Simulation summary

AlMo2W (P42/mmc, #131), Mn on the W site, 1 in every 8 substituted by r²SCAN -> lattice constant a 4.926 Å, lattice constant c 4.961 Å, mean distance from the doped site to its 14 nearest neighbours 2.849 Å, change in volume per atom -1.068 %
PtPd4Se8 (R-3m), Mo substituting for Pd (site 1 of 2), 6.25% Mo by r²SCAN -> lattice constant a 7.413 Å, lattice constant c 18.23 Å, change in volume per atom 0.395 %